DFT results

Calculations on a neutral Se vacancy defect in a sheet of GeAsSe (periodic cell with 24 atoms) with GGA-PBEsol (remark: doubtful) yield an ionization energy of 5.63 eV. With SevenNet-0 (machine-learned potential), we obtain for ordered Ge0.5SiSn0.5C (No. 156) an elastic constant C44 of 37.11 GPa.